Simulation summary

formula & case & theory & remark & result \\
\hline
amorphous Al2O3 network & reaction Al-O + H2O → Al-OH + H-O of one molecule with one Al-O bond, at the TS geometry, for one 1.79 Å bond chosen as representative, with 4 O around the Al under attack and 3 Al around the leaving O, at 125° and 134° to the bond & r2SCAN+rVV10 & a learned potential made the glass; other bonds change too; the attacked bond doesn't fully break & Bader atomic charge Q of the attacked aluminum centre 2.50 e; Bader charge on the leaving O atom -1.46 e; q_Bader(O of the molecule) -1.50 e; QTAIM charge of the transferred H atom 0.56 e \\
amorphous Al3O3N network & reaction Al-N + H2O → Al-OH + H-N of one molecule with one Al-N bond, at one 1.82 Å bond picked as typical, with the attacked Al bonded to 2 O and 2 N, and the leaving N to 4 Al at angles of 106°, 115° and 127° to the bond, at the transition state & r2SCAN+rVV10 & a learned potential made the glass; other bonds change too; the attacked bond doesn't fully break & Bader atomic charge Q of the attacked aluminum centre 2.44 e; Bader charge on the leaving N atom -2.26 e; q_Bader(O of the molecule) -1.46 e; QTAIM charge of the transferred H atom 0.55 e \\